Simulation summary

We ran r2SCAN on a neutral S vacancy (VS) in MnS (space group R$\bar{3}$m) (Mn-rich limit, 28-atom supercell) (remark: doubtful: it includes the strain energy of another functional's geometry) and found that its formation energy is 1.5 eV.